Calculated properties

[DFT-PBEsol] rhombohedral BiNaS2 (R-3m): cell length a = 4.013 angstrom, lattice constant c = 20.16 angstrom, mass density = 5.246 g cm⁻³, nearest-neighbor distance averaged over all atoms = 2.841 angstrom, smallest first-neighbour distance of sodium = 2.906 angstrom, longest Na–neighbour distance in the first coordination sphere = 2.906 angstrom
[DFT-PBE] Ga7P2As5 (R3m): cell length a = 4.016 angstrom, lattice constant c = 68.88 angstrom, mass density = 4.787 g cm⁻³, nearest-neighbor distance averaged over all atoms = 2.442 angstrom